First-principles data

Ga2B (No. 15) by DFT-r2SCAN -> net spin moment 0.0 μ_B/atom
BeMnCaP2(0001) surface (No. 164) by DFT-r2SCAN -> surface energy γ 0.8 J m-2
BeMnF6 (Cc) by DFT-r2SCAN (remark: the magnetic order is undecided) -> net spin moment 0.4 μ_B/atom
Mn3Mo2W2 (No. 191) by DFT-PBEsol -> G 130 GPa, modulus of elasticity in tension 341 GPa
Cr3Fe3Si2B (P-62m) by DFT-r2SCAN -> net spin moment 0.0 μ_B/atom
Hg2SnSe2 (R-3m), no spin by r2SCAN+rVV10 -> atomic volume 25 A^3/atom
Bi3LaO6 (No. 13) by r2SCAN+rVV10 -> atomic volume 18 A^3/atom
AlGaCo (No. 74) by DFT-r2SCAN -> E_f -0.3 eV/atom
Au2BaSiS4 (No. 20) by DFT-r2SCAN -> D_calc 5.84 g/cc, cohesion energy 4.17 eV/atom
CsTe3I (C2) by DFT-r2SCAN -> D_calc 5.16 g/cc, energy relative to competing phases 13 meV atom⁻¹, cohesion energy 2.45 eV/atom
FeCuF6(11-20) surface (No. 155) by r2SCAN+U -> surface energy γ 0.8 J m-2
ScZn2LiS4 (No. 31) by DFT-HSE06 -> computed direct gap Eg^dir 3.76 eV
GaWSi (No. 16) by DFT-r2SCAN -> E_f -0.1 eV/atom
Ca3O2Br2 (No. 12) by diffusion Monte Carlo on cohesion (with LDA's fixed nodes) -> DMC atomization energy per atom 4.76 eV/atom
HfNiTe4 (No. 11) by r2SCAN+rVV10 -> D_calc 7.84 g/cc, energy relative to competing phases 116 meV atom⁻¹, cohesion energy 4.10 eV/atom, D(EF) 0.40 per eV per atom
MnZnO2 (No. 166) by r2SCAN+U -> D_calc 6.12 g/cc, energy relative to competing phases 61 meV atom⁻¹